First-principles data

According to DFT (r2SCAN), a Zn atom (bonded to 4 O; 1.85 Å from the defect) at an O vacancy (charge 0; the missing O was bonded to 1 In, 1 Ga and 1 Zn; nearest metals Ga at 1.6 Å, In at 1.8 Å, Zn at 1.9 Å, Zn at 3.1 Å and Zn at 3.1 Å) in low-density amorphous structure of InGaZnO4 at 5.53 grams per cubic centimetre (remark: not checked against measurements; a learned potential made the glass; includes a lasting rearrangement of the glass; with the core hole its sign may differ) has a Zn 1s XPS binding energy shift (initial-state approximation) referenced to the mean of all Zn sites in the defect-free film of 0.13 eV and an initial-state contribution to the Zn 1s binding energy shift, referenced to the same atom with no defect present of 0.34 eV.